Computed values

Compound  Space group  Method  Result
Mg2 Mn1 S8 Sc3  C2/m, no. 12  r²SCAN  spontaneous magnetization 0.16 T
C1 Mn4 Mo1 Si1  Cmc2_1, no. 36  r²SCAN  spontaneous magnetization 0.29 T; spin polarisation at the Fermi level 69 %
Mn3 Rh5  Amm2, no. 38  r²SCAN  spontaneous magnetization 0.35 T; spin polarisation at the Fermi level 34 %
Hf4ZrMnSb2  I4/mcm  r²SCAN  spontaneous magnetization 0.12 T; spin polarisation at the Fermi level 24 %
TiMnCo2  P4/mmm  r²SCAN  spontaneous magnetization 1.16 T; spin polarisation at the Fermi level 61 %
Mn5Ge3Br16  Cm  r2SCAN+U+rVV10  spontaneous magnetization 0.087 T
Cr1 Ni5 P1  P4/mmm, no. 123  r²SCAN  spontaneous magnetization 0.47 T; spin polarisation at the Fermi level 85 %
Ni1 O6 Se1 Zn2  C2/c, no. 15  r2SCAN+U  spontaneous magnetization 0.22 T
F8 Ga1 Na2 V1  Cmmm, no. 65  r2SCAN+U  spontaneous magnetization 0.15 T
Mn2 Mo1 O9 Sr3  P-3m1, no. 164  r2SCAN+U  spontaneous magnetization 0.51 T; spin polarisation at the Fermi level 100 %
C1 N1 Sc3 Sn1  P-3m1, no. 164  r²SCAN  spontaneous magnetization 0.019 T; spin polarisation at the Fermi level -32 %
O7 Si2 U1 Yb1  C2, no. 5  r2SCAN+U  spontaneous magnetization 0.16 T; spin polarisation at the Fermi level 100 %
Rb3Co2Br8  R-3m  r2SCAN+U+rVV10  spontaneous magnetization 0.13 T; spin polarisation at the Fermi level 94 %
Ge1 Ir1 Mn1  Pnma, no. 62  r²SCAN  spontaneous magnetization 1.02 T; spin polarisation at the Fermi level 38 %
Eu1 Ru1 Sn3  Pm-3n, no. 223  r²SCAN  spontaneous magnetization 0.67 T; spin polarisation at the Fermi level 47 %
Cl1 Cr2 I1 Se2  Pmm2, no. 25  r2SCAN+rVV10  spontaneous magnetization 0.48 T